Simulation summary

GGA-PBEsol predicts that a (0001) slab of hcp cobalt (space group P63/mmc, hexagonal) (film thickness 9.9 Å) has a magnetization M of 1.64 μ_B/atom. GGA-PBEsol gives the (11-20) surface of TiAl (space group P-6m2) (7.1 Å film) a surface energy γ of 1.71 J/m². r2SCAN+rVV10 predicts that a Si_{B} center (site 6 of 6) in B2NAs (space group Pm, monoclinic) (16.7% Si doping) has a density of states within about 0.4 eV of the Fermi energy of 0.136 states/eV per atom. r²SCAN gives a (11-20) slab of TaVC (space group P3m1, trigonal) (film thickness 4.5 Å) a vacuum work function of 3.70 eV. SevenNet-0 (machine-learned potential) predicts that a neutral Cu_{i} center in FePI (space group Pmn21, orthorhombic) (24 atoms per supercell, pure elements as reference) has a defect formation enthalpy ΔH_f of 1.07 eV. PET-OMAD-S+D3(BJ) (machine-learned potential) predicts that a P_{C} center in Y3C2I (space group P-3m1, trigonal) (1 of 8 replaced) has an energy of substitution of -2.20 eV. GGA-PBEsol predicts that a (010) slab of tantalum pentoxide (space group Pmmn, orthorhombic) (film thickness 19.5 Å) has an electron affinity of 4.75 eV. Measurements on Ta2O5 (phase not stated) find an electron affinity of 3.3 eV. PBE+D3(BJ) gives SrCaPbSnO6 (space group Cm, monoclinic) an electron effective mass of 0.38 m_0. HSE06@PBE gives a (001) slab of scheelite zirconium germanate (film thickness 5.3 Å) a VBM depth below vacuum of 8.72 eV. HSE gives a neutral F interstitial in Ge2SbAlTe5 (space group P3m1) (36-atom cell) (remark: doubtful: the step to a band edge, which was taken from another method's bands, may not hold here) a computed occupied-unoccupied gap of 0.000 eV. GGA-PBE gives an Al_{Ge} center in GeSiO4 (space group P21212, orthorhombic) (1 of 4 replaced) an energy of substitution of -2.23 eV. GFN1-xTB (tight binding) gives CoNi3Si8 (space group Pm-3m, cubic) a cell volume per atom of 14.5 Å³/atom. GGA-PBE predicts that a Zr_{Ge} center in a sheet of germanium diselenide (1 of 12 replaced) has a cell parameter a of 3.644 Å, a thickness between the outermost atoms of 3.283 Å, an average distance from the impurity site to the 6 nearest atoms of 2.712 Å and an areal strain based on area per atom of 0.919 %. vdW-DF-cx gives a (010) slab of NaY2ScS4 (space group C2/m, monoclinic) (film thickness 5.8 Å) a density of states within about 0.2 eV of the Fermi energy of 0.470 states/eV per atom. GGA-PBEsol predicts that a (101) slab of YB2C2 (space group P4/mbm, tetragonal) (film thickness 7.3 Å) has a nearest-neighbor distance averaged over all atoms of 1.693 Å, a vertical distance between the film's topmost and bottommost nuclei of 6.352 Å and a separation of the closest pair of atoms of 1.496 Å. GGA-PBEsol gives B2 MgAu (space group Pm-3m) a cell parameter a of 3.257 Å. In the lab, it shows a = 3.259 Å (CsCl type). GGA-PBE predicts that a (11-20) surface slab of LaCuO2 (thickness of about 8 Å, with substitution of the outermost La by In) has a VBM depth below vacuum of 5.03 eV. r²SCAN predicts that an Al_{Si} center (site 1 of 2) in GeSi3O8 (space group C2, monoclinic) (1 of 6 replaced) has a net spin magnetization integrated over the cell of 1 Bohr magnetons and a maximum spin magnetic moment on a single atom of 0.167 Bohr magnetons. optB88-vdW predicts that Y2ScGaAl2N6 (space group C2) has an electron effective mass of 0.38 m_0. GGA-PBE gives the (11-20) surface of CoVP2 (space group P63/mmc) (8.2 Å film) a vacuum work function of 5.00 eV. GGA-PBE predicts that a (010) slab of iron diarsenide (space group Pnnm, orthorhombic) (film thickness 14.7 Å) (remark: doubtful) has a surface energy γ of 1.30 J/m². GGA-PBE predicts that Sc16Al15Au (space group Fm-3m) has a density of states within about 0.4 eV of the Fermi energy of 0.583 states/eV per atom. GGA-PBEsol gives CdMgAlGa3O8 (space group R3m, rhombohedral) an enthalpy of mixing ΔH_mix from the F-43m end members CdMgGa4O8 and CdMgAl4O8 of 3.664 meV/atom. PBE+D3 gives a two-dimensional crystal of In2TeSe (space group R3m, rhombohedral) (1-layer slab) (remark: doubtful: it includes the strain energy of another functional's geometry) an E_f of -0.42 eV per atom.